DFT results

formula  space group  case  method  remark  hole mass (harmonic mean over directions) [m_e]
rhombohedral ScGaN2  #166  at a pressure of 16 GPa  TASK  -  0.663
tetragonal ScYN2  #129  -  r2SCAN meta-GGA  -  0.370
rhombohedral NaTlO2  #166  -  WC  -  1.114
tetragonal KNa2CuO2  #107  at a pressure of 8 GPa  GLLB-SC  doubtful  2.838